Simulation summary

SnGaAgSe4 (I-4, no. 82) by AMSET without the carriers' screening of phonons (r²SCAN's bands fitted to HSE06's, with spin-orbit coupling) => share of polar phonons in the pure crystal's scattering of holes at 600 K 92 %, ratio of the best axis's peak power factor with holes at 600 K by AMSET to the worst axis's at that doping 1.1, peak power factor with holes at 600 K by AMSET along the best axis 8.7 μW/(cm K²), conductivity with 10¹⁹ holes per cm³ at 600 K by AMSET 10 S/cm, mobility with 10¹⁹ holes per cm³ at 600 K by AMSET 6 cm²/(V s)
Rh5FeMg4 (P4/mmm, no. 123) by DFT (r2SCAN) => redness a* less yellowness b* 1.2